Calculated properties

Q: What does OFR2 give for Al2InGaTe2SeS in Cm?
A: The harmonic mean of the directional hole effective masses is 0.472 m_0.

Q: What does r2SCAN meta-GGA give for Ta$_{2}$ZrN$_{3}$ in P$\bar{6}$2c?
A: The density is 11.45 g cm⁻³, the ⟨d$_{NN}$⟩ is 2.093 Å, the a-axis length is 5.284 Å, the c-axis lattice parameter is 5.943 Å and the mean distance d$_{avg}$ of the 6 nearest atoms from the Zr site is 2.215 Å.